Calculated properties

At the r2SCAN + spin-orbit coupling level, the barium phosphide BaP8 (P-1, no. 2) (remark: The undoped crystal's own electrons and holes change the coefficient by 10 μV/K or more up to 10¹⁸ per cm³ at 900 K, and the second set's often at heavier doping and lower temperature too. Those values hang on the gap, and on giving electrons and holes the same relaxation time. r2SCAN usually makes a gap too narrow. HSE06 gives these bands a gap of 1.44 eV) shows a undoped conductivity over relaxation time (best conducting, 600 K) of 0.00058 ×10¹⁸ per Ω m s, a undoped conductivity over relaxation time (best conducting, 900 K) of 0.026 ×10¹⁸ per Ω m s, a undoped conductivity over relaxation time (second, 600 K) of 0.00042 ×10¹⁸ per Ω m s, a undoped conductivity over relaxation time (second, 900 K) of 0.020 ×10¹⁸ per Ω m s, a undoped conductivity over relaxation time (third, 600 K) of 0.00030 ×10¹⁸ per Ω m s and a undoped conductivity over relaxation time (third, 900 K) of 0.014 ×10¹⁸ per Ω m s.
At the r2SCAN+rVV10 level, barium hydride iodide (P4/nmm, no. 129) (at 300 K) shows a cubic forces at classical thermal displacements percent of harmonic of 20, a four phonon percent of heat carrying phonons scattering of 22 and a tunnelling percent of conductivity of 4.
According to DFT-r2SCAN, NaPrO2 (I41/amd) has a strongest Raman line of 386 cm-1, a strongest Raman line percent of area of 45, a strongest Raman line efficiency of 140 ×10⁻⁹ per cm per sr, a total Raman efficiency of 320 ×10⁻⁹ per cm per sr and a mean electronic permittivity of 3.68.
At the DFT-r2SCAN level, the calcium gallium aluminum oxide Ca2GaAlO5 (Ima2, no. 46) shows a computed non-polar reference's band gap of 2.96 eV.